DFT results

NbO₂Br [Pnma, orthorhombic]; r2SCAN+rVV10; incompressibility 47 GPa
FeCu₂Al₂(001) slab [I4/mmm, tetragonal], slab: large; r2SCAN meta-GGA; adsorption energy E_ads of H at the r2SCAN level -0.26 eV; CH₃ adsorption energy (r2SCAN) 0.15 eV; r2SCAN adsorption energy of H relative to that of CH₃ -0.41 eV